compound & symmetry & functional & C$_{abs}$/V of a small sphere in water (400–700 nm) [μm²/μm³] & C$_{abs}$/V of a small sphere in water (700–1350 nm) [μm²/μm³] \\
\hline
Ta5W3 & P4/mmm & DFT (r2SCAN) & 13 & 5.8 \\
CaRuB4 & Pbam & DFT (r2SCAN) & 13 & 5.1 \\
Ir1 Ru1 Si2 Sr1 & I-4m2 & DFT (r2SCAN) & 17 & 7.8 \\
Be8 Nb1 W3 & P3m1 & DFT (r2SCAN) & 11 & 3.7 \\
Al1 Ba1 Zn1 & P-6m2 & DFT (r2SCAN) & 28 & 5.7 \\
Ir1 Ti1 Zr1 & Pnma & DFT (r2SCAN) & 12 & 4.8 \\
As2 Cu2 Sr1 & I4/mmm & DFT (r2SCAN) & 17 & 8.2 \\
Hf5 Ir6 Sc1 & Immm & DFT (r2SCAN) & 13 & 5.3 \\
AgPtBr2F4 & C2/m & DFT (r2SCAN) & 15 & 11 \\
Ca1 Ni1 Si1 Sr1 & R3m & r²SCAN+rVV10 & 44 & 7.6 \\
Ag4 Rh1 Y5 & P4/mmm & DFT (r2SCAN) & 31 & 7.7 \\
tau-boride Tm$_2$Ni$_{21}$B$_6$ & - & DFT (r2SCAN) & 18 & 4.7 \\
Ag1 Ca1 La1 Si3 & Fmmm & DFT (r2SCAN) & 12 & 6.2 \\
C1 Ru3 Th1 & Pm-3m & DFT (r2SCAN) & 8.9 & 6.4 \\
Ir1 Ni3 & Cmmm & DFT (r2SCAN) & 10 & 2.9 \\
Cu1 Ga1 Ir1 Ni1 & Pmmm & DFT (r2SCAN) & 17 & 5.2 \\
Al8 Li2 Ni1 & P4/mmm & DFT (r2SCAN) & 9.0 & 2.8 \\
La3 Rh4 Sb4 & Immm & DFT (r2SCAN) & 15 & 5.5 \\
Ba2 Pt1 Sb2 & C2/m & r²SCAN+rVV10 & 17 & 6.3 \\
Ag5 Pd2 & C2/m & DFT (r2SCAN) & 26 & 5.6 \\
Sc2Zr3TaN6 & C2/m & DFT (r2SCAN) & 60 & 1.4 \\
Ag1 Ca2 Ge2 & C2/m & DFT (r2SCAN) & 12 & 6.7 \\
In4 Mg3 Rh1 & I4/mmm & DFT (r2SCAN) & 12 & 3.4 \\
Ca2 P1 Pd6 & C2/m & DFT (r2SCAN) & 20 & 6.7 \\
molybdenum monoarsenide & P-6m2 & DFT (r2SCAN) & 11 & 6.1 \\
Ag1 Au14 Mg1 & P4/mmm & DFT (r2SCAN) & 31 & 1.0 \\
Hf3NiRh2Ga3 & P-62m & DFT (r2SCAN) & 11 & 4.1 \\
La2 Sn9 Sr1 & P4/mmm & DFT (r2SCAN) & 13 & 2.4 \\
S1 Se3 Sn1 Zr1 & Pmn2$_1$ & r²SCAN+rVV10 & 9.7 & 2.5 \\
Au1 Cu1 Mn1 Zn1 & F-43m & DFT (r2SCAN) & 28 & 4.4 \\
NbV3Ga2 & C2/m & DFT (r2SCAN) & 11 & 4.1 \\
Ag6 Ga5 Mg1 & C2/m & DFT (r2SCAN) & 8.4 & 2.1 \\